{"compound": "TbPO4 (terbium phosphate)", "space_group": "P21/c, #14", "method": "DFT-r2SCAN", "density [g/cm³]": 6.16, "energy above competing phases [meV/atom]": 29}
{"compound": "CaLaC", "space_group": "R3m", "method": "DFT-r2SCAN", "density [g/cm³]": 3.75, "energy above competing phases [meV/atom]": 92, "cohesive energy [eV/atom]": 4.64, "states at Fermi level [per eV per atom]": 0.40}
{"compound": "Zr3AsTe3", "space_group": "P21/m", "method": "DFT-r2SCAN", "density [g/cm³]": 6.56, "energy above competing phases [meV/atom]": 22, "cohesive energy [eV/atom]": 4.95, "states at Fermi level [per eV per atom]": 0.45}
{"compound": "AuGaSe2", "space_group": "I-42d, #122", "method": "r2SCAN+rVV10", "density [g/cm³]": 7.29, "energy above competing phases [meV/atom]": 107, "cohesive energy [eV/atom]": 3.41}
{"compound": "Dy3Co6Ge5", "space_group": "Immm, #71", "method": "DFT-r2SCAN", "density [g/cm³]": 9.12, "energy above competing phases [meV/atom]": 53, "states at Fermi level [per eV per atom]": 0.52}
{"compound": "MgGa2SnN4", "space_group": "I-4", "method": "DFT-r2SCAN", "density [g/cm³]": 5.60, "energy above competing phases [meV/atom]": 34, "cohesive energy [eV/atom]": 4.27}
{"compound": "MgV4O10", "space_group": "P21, #4", "method": "r2SCAN+U", "density [g/cm³]": 3.36, "energy above competing phases [meV/atom]": 50}
{"compound": "Mo2SbS2", "space_group": "P21/m, #11", "method": "DFT-r2SCAN", "density [g/cm³]": 6.53, "energy above competing phases [meV/atom]": -7, "cohesive energy [eV/atom]": 4.55, "states at Fermi level [per eV per atom]": 0.36}
{"compound": "VAl", "space_group": "Cmmm, #65", "method": "DFT-PBEsol", "density [g/cm³]": 4.67, "energy above competing phases [meV/atom]": 11, "states at Fermi level [per eV per atom]": 0.59}
{"compound": "Pt2CuAl", "space_group": "P4/mmm", "method": "DFT-r2SCAN", "density [g/cm³]": 14.51, "energy above competing phases [meV/atom]": 12, "cohesive energy [eV/atom]": 5.46, "states at Fermi level [per eV per atom]": 0.18}
{"compound": "Mg2Tc", "space_group": "P4/nmm, #129", "method": "DFT-r2SCAN", "density [g/cm³]": 4.39, "energy above competing phases [meV/atom]": 24, "cohesive energy [eV/atom]": 3.22, "states at Fermi level [per eV per atom]": 0.32}
{"compound": "RaSrNI", "space_group": "R-3m", "method": "r2SCAN+rVV10", "density [g/cm³]": 6.28, "energy above competing phases [meV/atom]": 17, "cohesive energy [eV/atom]": 3.69}